Q: What does ωB97X-D3(BJ) give for gaseous Se(tBu)2⁺ (doublet, cation of: bis(tert-butyl)selenium)?
A: The Hirshfeld charge q(Se) is 0.46 e, the Hirshfeld charge on each tert-butyl ligand is 0.27 e, the integrated spin density on the Se atom (Hirshfeld partitioning) is 0.85 and the Hirshfeld spin population on each tert-butyl ligand is 0.08.